Formula & Symmetry & System & Method & Remark & Result \\
\hline
SrRhZnIn & No. 160 & (11$\bar{2}$0) slab, slab thickness = 4.4 Å & r2SCAN+D3(BJ) & - & density of states within about 0.2 eV of the Fermi level 0.625 states/eV per atom \\
HfAuIn & No. 187 & (11$\bar{2}$0) slab, slab thickness = 7.0 Å & hybrid DFT (HSE06) & - & density of states within about 0.2 eV of the Fermi level 0.515 states/eV per atom \\
VCr8 & I4/mmm & (100) surface, 8.5 Å film & DFT (r2SCAN) & doubtful: a missing or small moment may come from starting with too little spin, or none & density of states within about 0.2 eV of the Fermi level 0.937 states/eV per atom \\
Ge$_4$C & No. 166 & - & DFT (PBEsol) & - & density of states within about 0.2 eV of the Fermi level 0.087 states/eV per atom; shear modulus (Hill average) 51.35 GPa; Young's modulus (Hill average) 128.6 GPa; elastic constant C11 145.6 GPa; elastic constant C12 57.85 GPa; elastic constant C13 42.83 GPa \\
La$_3$Al$_3$Si & No. 44 & (010) slab, slab thickness = 8.8 Å & r2SCAN+SOC & - & density of states within about 0.2 eV of the Fermi level 0.839 states/eV per atom \\
CaAlF$_6$ & No. 225 & (001) slab, slab thickness = 12.1 Å & WC & - & density of states within about 0.2 eV of the Fermi level 1.527 states/eV per atom \\
Zr$_2$Fe$_3$Si & No. 194 & (10$\bar{1}$0) slab, slab thickness = 12.8 Å & HISS & - & density of states within about 0.2 eV of the Fermi level 0.292 states/eV per atom; spin polarisation near the Fermi level -5.32 %; largest spin moment on one atom 3.357 μB \\
MnGaAl$_2$ & No. 139 & (100) slab, slab thickness = 7.5 Å & SOGGA & - & density of states within about 0.2 eV of the Fermi level 0.587 states/eV per atom; spin polarisation near the Fermi level -18.68 %; largest spin moment on one atom 3.249 μB \\